compound	symmetry	functional	compression modulus [GPa]	measured
orthorhombic AlAsIn2N2	Imm2	PET-MAD-S 1.6 (machine-learned potential)	109	-
orthorhombic As2Cl2CrZn3	Cmm2	MACE-MPA-0 (machine-learned potential)	38	-
Pd2Si	Fm-3m	DFT (PBE)	160	-
w-BN	P6_3mc	DFT (PBE)	373	bulk modulus = 400 GPa (wurtzite, 300 K)